Calculated properties

Within Boltzmann equation in r2SCAN+rVV10, CdBa11Te4O24 (space group I41/a) (temperature: 300) is found to have a mean κ_lat at T = 300 K obtained by solving the phonon Boltzmann equation with r2SCAN force constants of 1.24 W/mK, a lattice thermal conductivity along the least conductive direction at 300 K (BTE, r2SCAN) of 1.06 W/mK, a lattice thermal conductivity anisotropy ratio κ_max/κ_min at 300 K (BTE, r2SCAN) of 1.26, a mean fractional phonon linewidth ⟨Γ/ω⟩ at T = 300 K from vdW-corrected r²SCAN of 2.7 % and an off-diagonal share of the phonon thermal conductivity at 300 K (r2SCAN including dispersion interactions) of 34 %. hexagonal Li2O2 (space group P63/mmc) (temperature: 300, grain: 20) was studied in Boltzmann equation in r2SCAN, where its mean κ_lat at T = 300 K obtained by solving the phonon Boltzmann equation with r2SCAN force constants equals 6.78 W/mK, its lattice thermal conductivity along the least conductive direction at 300 K (BTE, r2SCAN) equals 5.67 W/mK, its lattice thermal conductivity anisotropy ratio κ_max/κ_min at 300 K (BTE, r2SCAN) equals 1.30, its mean relative phonon linewidth at 300 K (BTE, r2SCAN) equals 3.96 %, its coherence fraction κ_C/(κ_P + κ_C) at 300 K from r2SCAN BTE calculations equals 7.92 % and its average lattice thermal conductivity at 300 K for a grain size of 20 nm (r2SCAN) equals 5 W/mK.